Computed values

A top Hf atom (originally bonded to 4 O and 3 Cl) carrying 3 OCH3 (the surface has 3 Cl fewer) on chlorinated m-HfO2(-111), Cl areal density 9.2 × 10¹⁴ cm⁻² (surface area of 1.31 nm² per cell) was studied in r2SCAN+rVV10 (remark: includes the strain of a crowded layer), where its atomic charge of Hf from Bader analysis equals 2.60 e, its total ligand charge by Bader partitioning equals -1.95 e, its outward displacement of the Hf atom equals 2.62 Å, its minimum Hf-surface bond length equals 2.21 Å and its no. of Hf-surface bonds left equals 1.